Calculations on intermetallic Zr4Al (I4/m) with r2SCAN meta-GGA yield an interband ε_2 at 0.5 eV of 77, an interband ε_2 at 0.75 eV of 58, an interband ε_2 at 1 eV of 48, an interband ε_2 at 1.25 eV of 41, an interband ε_2 at 1.5 eV of 30 and an interband ε_2 at 2 eV of 25.
With r2SCAN meta-GGA, we obtain for Rh6Be5As (rhodium beryllium arsenide) (Cmmm) an interband ε_2 at 0.5 eV of 25, an interband ε_2 at 0.75 eV of 18, an interband ε_2 at 1 eV of 15, an interband ε_2 at 1.25 eV of 13, an interband ε_2 at 1.5 eV of 12 and an interband ε_2 at 2 eV of 13.
With r²SCAN+rVV10 shifted to the HSE06 gap, we obtain for C32H26O8 (P-1) a n_∞ of 1.86, an electronic dielectric constant of 3.47, an index of refraction n for 589 nm light of 1.96, a long-wavelength Δn of 0.303, a double refraction for 589 nm light of 0.389 and a direct optical absorption onset E_onset at 1 μm⁻¹ of 2.57 eV.
Calculations on Sr4Sb6O19 (I23) with r2SCAN meta-GGA yield an energy spacing of the two uppermost valence bands of 0.00 eV.
With r2SCAN meta-GGA, we obtain for HfFe3P2 (hafnium iron phosphide) (C2/m) a calculated energy gap of 0.0 eV.
With r²SCAN+rVV10, we obtain for CsTlWS4 (cesium thallium tungsten sulfide) (P21/m) a calculated minimum vertical gap between the valence and conduction bands of 2.27 eV and a calculated E_gap with SO coupling of 2.14 eV.
With r²SCAN+rVV10, we obtain for CH5ClNO3PZn (P21/c) a bulk-to-shear modulus ratio of 2.39, a longitudinal speed of sound of 4.59 km/s, a S-wave velocity V_S of 2.38 km/s, a mean acoustic wave velocity of 2.66 km/s, a characteristic Debye temperature Θ of 358 K and a minimum lattice thermal conductivity κ_min of 1.1 W/(m·K).
Calculations on YIn2GaS6 (yttrium indium gallium sulfide) (C2/c) with HSE06 hybrid DFT yield a calculated energy gap of 2.8 eV.
With r²SCAN+U, we obtain for Sr3Fe2RhO9 (strontium iron rhodium oxide) (P-3m1) an average Sr Bader charge of 1.65 e, an average Fe Bader charge of 1.91 e, an average Rh Bader charge of 1.96 e and an average O Bader charge of -1.19 e.
With r²SCAN + SOC, we obtain for Li3Tl3ZnBr8 (lithium thallium zinc bromide) (R-3m) a VB spin splitting of 0.00 meV, a valence-band spin-splitting coefficient α of 0.00 eV Å, a spin splitting of the conduction band of 0.00 meV and a conduction-band spin-splitting coefficient α of 0.00 eV Å.
With r2SCAN meta-GGA, we obtain for intermetallic W2Ir3Ga (P4/mmm) a N(E_F) of 0.31 per eV per atom.
With r2SCAN meta-GGA, we obtain for Mn3Se4 (P-1) a C24 of 8.2 GPa, a C25 of 3.3 GPa, a C26 of -8.5 GPa, a C34 of -0.1 GPa, a C35 of 5.3 GPa and a C36 of -7.3 GPa.